Simulation summary

monoclinic hafnium oxide (space group No. 14), N_O–Y_Hf, charge +3, spin 1/2, on the O site with 3 Hf at a mean 2.08 Å, about C1 symmetry, nucleus: Hf with 7 O at 2.03 to 2.31 Å, 3.08 Å from the atom with the most spin / r²SCAN on HSE06 geometries (remark: the isotropic part lacks core polarization) / A_iso(¹⁷⁷Hf): 22.7 MHz / axial part (A∥ − A_iso)/2 of the ¹⁷⁷Hf hyperfine tensor: 1.97 MHz